DFT results

- wolframite-type nickel molybdate (P2/c), [010] axis strained uniaxially by -0.8%: SevenNet-0 (machine-learned potential) strain energy per atom 0.282 meV/atom, σ (uniaxial, tension positive) -0.963 GPa
- SnPtS4 (P3m1), -3% biaxial strain in the (0001) plane, other dimensions held: PET-OMAD-S+D3(BJ) (machine-learned potential) strain energy per atom 24.09 meV/atom, mean in-plane stress (negative in compression) -7.214 GPa
- Sc3Ga2Al2N7 (R3m), +2.4% uniaxial strain along [11-20]: PET-OMat-S+D3(BJ) (machine-learned potential) strain energy per atom 6.187 meV/atom, σ (uniaxial, tension positive) 8.250 GPa
- Sn4SiGe3 (R3m), +0.75% uniaxial strain along [0001]: GFN1-xTB (tight binding) strain energy per atom 0.285 meV/atom, σ (uniaxial, tension positive) 0.570 GPa
- Ga4In3P5As2 (R3m), (0001) biaxial strain, ε = -1.5%: DFT-r2SCAN strain energy per atom 5.248 meV/atom, mean in-plane stress (negative in compression) -2.454 GPa
- ZnV2O6 (C2), -1% uniaxial strain along [100]: DFT-PBEsol strain energy per atom 0.230 meV/atom, σ (uniaxial, tension positive) -0.316 GPa
- Nb5V2 intermetallic (I4/mmm), -3.6% biaxial strain parallel to (001), zero out-of-plane strain: DFT-r2SCAN strain energy per atom 59.57 meV/atom, mean in-plane stress (negative in compression) -16.77 GPa
- MgPb3S3Se (R3m), +4.5% biaxial strain parallel to (0001), zero out-of-plane strain: AM05 strain energy per atom 35.41 meV/atom, mean in-plane stress (negative in compression) 4.827 GPa
- Cu3ZnAl2 intermetallic (Imma), (001) biaxial strain, ε = -1.2%: MACE-MPA-0 (machine-learned potential) strain energy per atom 2.585 meV/atom, mean in-plane stress (negative in compression) -2.717 GPa
- bismuth niobate (BiNbO4) (P-1), +1% biaxial strain parallel to (010), zero out-of-plane strain: PET-OMat-S (machine-learned potential) strain energy per atom 1.528 meV/atom, mean in-plane stress (negative in compression) 1.691 GPa
- Ag2Al intermetallic (Cmmm), [010] axis strained uniaxially by -0.5%: EAM (force field) (remark: doubtful: it relaxed to a cell whose proportions differ from the given one's by over 8%) strain energy per atom 0.072 meV/atom, σ (uniaxial, tension positive) -0.276 GPa
- Ag3Sn intermetallic (P63/mmc), (10-10) biaxial strain, ε = +1.6%: DFT-PBEsol strain energy per atom 3.145 meV/atom, mean in-plane stress (negative in compression) 1.727 GPa
- CrGa intermetallic (Pm-3m), [111] axis strained uniaxially by -1.6%: MACE-MPA-0 (machine-learned potential) strain energy per atom 2.285 meV/atom, σ (uniaxial, tension positive) -3.243 GPa
- Sc5RhPd4 intermetallic (P4/mmm), (100) biaxial strain, ε = +1%: DFT-r2SCAN (remark: doubtful) strain energy per atom 2.389 meV/atom
- SrGe2I6 (C2/m), (001) biaxial strain, ε = -2%: r2SCAN+rVV10 strain energy per atom 2.596 meV/atom, mean in-plane stress (negative in compression) -0.501 GPa
- Sn3S2Te4 (P3m1), +4.5% uniaxial strain along [11-20], other dimensions held: rev-vdW-DF2 (remark: doubtful) strain energy per atom 9.499 meV/atom
- NbRu2Al3 intermetallic (P4/mmm), shear strain of +1.12% between the [001] and [100] directions: PET-OMat-S (machine-learned potential) strain energy per atom 0.603 meV/atom, τ 1.192 GPa
- beta-lead(II) oxide, under uniaxial strain of +1.6% in the [001] direction, other dimensions fixed: r2SCAN+D3(BJ) strain energy per atom 1.360 meV/atom, σ (uniaxial, tension positive) 1.684 GPa
- Ni2Pd4Ge3 (Amm2), -1% biaxial strain in the (001) plane: MACE-MPA-0 (machine-learned potential) strain energy per atom 0.950 meV/atom, mean in-plane stress (negative in compression) -1.004 GPa
- delta-Pd2Al3 (P-3m1), +1.12% shear strain between [0001] and [11-20]: EAM (force field) strain energy per atom -0.101 meV/atom, τ -0.160 GPa
- Al6N2P3As (P3m1), +2% biaxial strain in the (0001) plane: PET-OMat-S (machine-learned potential) strain energy per atom 7.407 meV/atom, mean in-plane stress (negative in compression) 3.320 GPa
- Hf2NbAl intermetallic (Cmcm), under uniaxial strain of -3% in the [001] direction, other dimensions fixed: MACE-MPA-0 (machine-learned potential) strain energy per atom 12.33 meV/atom, σ (uniaxial, tension positive) -7.223 GPa
- scandium indium telluride (ScInTe3) (Cmc21), [100] axis strained uniaxially by -3%: MACE-MPA-0+D3(BJ) (machine-learned potential) strain energy per atom 4.119 meV/atom, σ (uniaxial, tension positive) -1.366 GPa
- TiMo3 intermetallic (Fm-3m), (111) biaxial strain, ε = +3%: MACE-MPA-0 (machine-learned potential) strain energy per atom 23.67 meV/atom, mean in-plane stress (negative in compression) 8.154 GPa
- HfGeSi2O8 (P3), (0001) biaxial strain, ε = -1.6%: PET-OMAD-S (machine-learned potential) strain energy per atom 1.263 meV/atom, mean in-plane stress (negative in compression) -0.694 GPa
- Sn4Si9C (Cm), [001] axis strained uniaxially by +1.6%: DFT-HSE06 strain energy per atom 2.697 meV/atom, σ (uniaxial, tension positive) 2.546 GPa
- PdCo2Pt5Ni2 intermetallic (P2/m), under uniaxial strain of +2% in the [100] direction, other dimensions fixed: PET-OMat-S (machine-learned potential) strain energy per atom 5.205 meV/atom, σ (uniaxial, tension positive) 5.859 GPa
- Nb2MoRu4Ag intermetallic (P4/mmm), (001) biaxial strain, ε = -1%: MACE-MPA-0 (machine-learned potential) (remark: doubtful: it relaxed to a cell whose proportions differ from the given one's by over 8%) strain energy per atom 1.496 meV/atom, mean in-plane stress (negative in compression) -1.564 GPa
- chalcopyrite copper gallium sulfide, -3.6% biaxial strain parallel to (110), zero out-of-plane strain: DFT-PBEsol strain energy per atom 36.21 meV/atom, mean in-plane stress (negative in compression) -8.802 GPa
- Cs6TeSO8F2 (F-43m), (111) biaxial strain, ε = +3%: PET-OMAD-S (machine-learned potential) strain energy per atom 4.377 meV/atom, mean in-plane stress (negative in compression) 0.997 GPa
- inverse perovskite Ca3SnO, +1.5% biaxial strain parallel to (110), zero out-of-plane strain: DFT-r2SCAN strain energy per atom 4.354 meV/atom, mean in-plane stress (negative in compression) 2.192 GPa
- tetragonal tungsten trioxide (P4/ncc), [001] axis strained uniaxially by -1.5%: PET-OMAD-S (machine-learned potential) strain energy per atom 1.954 meV/atom, σ (uniaxial, tension positive) -3.195 GPa